Simulation summary

Compound  Space group  System  Theory  Remark  Result
TiN  Fm-3m  Ir diffusing interstitially  PBEsol on r2SCAN geometries  not checked against measurements  migration barrier (in all three dimensions) 0.64 eV; solution energy at the highest saddle (against bulk Ir) 11.56 eV
RhAl  Pm-3m  vacancy-assisted Ag migration, substituting for Rh, as a complex with a vacant Rh site  PBEsol on r2SCAN geometries  not checked against measurements; an upper bound; activation energies built on it missed their lab check  migration barrier (in all three dimensions) 3.45 eV; top of the highest hop in which the guest moves (above the lowest guest-vacancy pair) 2.30 eV
Mo3Si  Pm-3n  Ir migration by the vacancy mechanism, on Mo's site, paired with a vacancy of Mo  PBEsol on r2SCAN geometries  not checked against measurements; an upper bound; activation energies built on it missed their lab check  migration barrier (along [010]) 2.99 eV; upper bound on the migration barrier (in all three dimensions) 3.07 eV; top of the highest hop in which the guest moves (above the lowest guest-vacancy pair) 2.15 eV
W2C  P-31m  Sn diffusing interstitially  RPBE on r2SCAN geometries  not checked against measurements; a lower, disordered structure isn't counted  migration barrier (within the (001) plane) 0.79 eV; migration barrier (in all three dimensions) 2.24 eV; solution energy at the highest saddle (against bulk Sn) 8.99 eV